DFT results

[r²SCAN+rVV10] RbZr₂OTe₂ in P3̄m1, no. 164: crystal density = 6.26 g cm⁻³, formation energy ΔEcp relative to the most competing phases = 368 meV/atom, cohesive energy Ec = 4.86 eV atom⁻¹, Fermi-level density of states = 0.48 per eV per atom
[r²SCAN+rVV10] Ag₃TeBr in P2₁3, no. 198: crystal density = 6.73 g cm⁻³, formation energy ΔEcp relative to the most competing phases = 79 meV/atom, cohesive energy Ec = 2.85 eV atom⁻¹
[r2SCAN] BaHfV₂O₈ in C2/m, no. 12: crystal density = 4.62 g cm⁻³, formation energy ΔEcp relative to the most competing phases = -10 meV/atom, cohesive energy Ec = 6.47 eV atom⁻¹
[r²SCAN+rVV10] Rb₂AgTbCl₆ in R3̄, no. 148, non-spin-polarized: crystal density = 3.73 g cm⁻³
[r²SCAN+rVV10] Cs₃B₂C₆ in R3̄m, no. 166: crystal density = 2.27 g cm⁻³, formation energy ΔEcp relative to the most competing phases = 60 meV/atom, cohesive energy Ec = 5.65 eV atom⁻¹, Fermi-level density of states = 0.32 per eV per atom
[r2SCAN] Sc₃HfSn₈ in C222, no. 21: crystal density = 7.55 g cm⁻³, formation energy ΔEcp relative to the most competing phases = 43 meV/atom, cohesive energy Ec = 4.09 eV atom⁻¹, Fermi-level density of states = 0.53 per eV per atom
[r2SCAN] Th₂PO₂ in P3̄m1, no. 164: crystal density = 9.19 g cm⁻³, formation energy ΔEcp relative to the most competing phases = 116 meV/atom, cohesive energy Ec = 7.29 eV atom⁻¹, Fermi-level density of states = 0.38 per eV per atom
[r2SCAN] Sc₅GeSe₅ in C2/m, no. 12: crystal density = 4.73 g cm⁻³, formation energy ΔEcp relative to the most competing phases = -18 meV/atom, cohesive energy Ec = 5.12 eV atom⁻¹, Fermi-level density of states = 0.23 per eV per atom